Calculated properties

Ti4N4SO in Cm by DFT-HSE06 (remark: doubtful: it includes the strain energy of another functional's geometry) => energy relative to the composition-weighted average of Ti2N2O and Ti2N2S in their Cmc21 forms 3.686 meV/atom